At the PBEsol level, the (100) face of cuprostibite (Cu₂Sb) (4.0 Å film) (remark: doubtful: it includes the strain energy of another functional's geometry) shows a surface energy of 0.87 J/m2.
According to PET-OMat-S (machine-learned potential), the (001) face of ScAg₂ [I4/mmm] (4.5 Å film) has a surface energy of 1.09 J/m2.
According to PBE, the (010) face of Na₄SbVAs₄ [I222] (7.0 Å film) has a surface energy of 0.36 J/m2.
At the PBE level, the (001) surface of θ-Al2O3 [C2/m] (16.5 Å film) shows a surface energy of 1.41 J/m2. Experiment gives Al2O3 (phase not stated) a mean surface energy of 0.905 J/m² (face).
According to SevenNet-0+D3(BJ) (machine-learned potential), the (110) face of hafnon (HfSiO₄) (4.7 Å film) has a surface energy of 1.55 J/m2.
At the r2SCAN level, the (0001) face of Rb₃Bi [P6₃/mmc] (17.4 Å film) (remark: doubtful: it includes the strain energy of another functional's geometry) shows a surface energy of 0.18 J/m2.
At the vdW-DF-cx level, the (101) face of θ-Al₂Cu (3.8 Å film) (remark: doubtful: it includes the strain energy of another functional's geometry) shows a surface energy of 1.60 J/m2.
At the PET-OMat-S (machine-learned potential) level, the (101̄1) face of Hf₂N₂Se [P3̄m1] (5.6 Å film) shows a surface energy of 1.65 J/m2.
At the PBE level, the (112̄0) face of BiSb₃ [R3m] (8.7 Å film) (remark: doubtful: it includes the strain energy of another functional's geometry) shows a surface energy of 0.32 J/m2.
According to MACE-MPA-0 (machine-learned potential), the (010) surface of orthorhombic ZnSiN2 [Pna21] (6.2 Å film) has a surface energy of 2.00 J/m2.
At the PET-OMAD-S (machine-learned potential) level, the (010) face of InGa₂As₃ [Cmc2₁] (7.1 Å film) shows a surface energy of 0.52 J/m2.
According to PBE, the (0001) face of alpha-Zr [P6₃/mmc] (7.8 Å film) has a surface energy of 1.63 J/m2. In the lab, Zr (α (hcp), P63/mmc) shows a mean surface energy of 1.9 J/m².
At the LDA level, the (112̄0) face of IrAl₃ [P6₃/mmc] (10.7 Å film) shows a surface energy of 1.58 J/m2.
According to MACE-MPA-0 (machine-learned potential), the (11-20) surface of pilsenite (Bi4Te3) [R-3m] (6.7 Å film) has a surface energy of 0.34 J/m2.
According to PET-MAD-S 1.6 (machine-learned potential), the (112̄0) face of ordered Hg₀.₅Zn₀.₅Se [R3m] (4.1 Å film) has a surface energy of 0.23 J/m2.
At the PBEsol level, the (010) face of Cs₃Rb₃Cl₃IBr₂ [Cmm2] (8.7 Å film) shows a surface energy of 0.17 J/m2.
At the PBE level, the (001) face of wolframite-type ScTaO₄ (7.7 Å film) shows a surface energy of 1.35 J/m2.
At the PBEsol level, the (110) face of Heusler FeCo₂In [Fm3̄m] (6.2 Å film) shows a surface energy of 1.94 J/m2.
At the r2SCAN level, the (110) face of MoGeSi [C2/m] (9.0 Å film) (remark: doubtful: it includes the strain energy of another functional's geometry) shows a surface energy of 1.96 J/m2.
According to PBEsol, the (100) face of Ga₂AlP₃ [Imm2] (5.8 Å film) has a surface energy of 0.98 J/m2.
At the optB86b-vdW level, the (0001) surface of alpha-quartz GeO2 [P3221] (9.6 Å film) (remark: doubtful: it includes the strain energy of another functional's geometry) shows a surface energy of 0.77 J/m2.
According to PET-OMat-S (machine-learned potential), the (101) surface of BaMn2P2 [I4/mmm] (10.8 Å film) has a surface energy of 1.07 J/m2.
According to PBEsol, the (111) surface of Cs2HfCl6 [Fm-3m] (17.9 Å film) has a surface energy of 0.06 J/m2.
According to MACE-MPA-0 (machine-learned potential), the (112̄0) face of ordered GaP₀.₄As₀.₆ [R3m] (5.9 Å film) has a surface energy of 0.63 J/m2.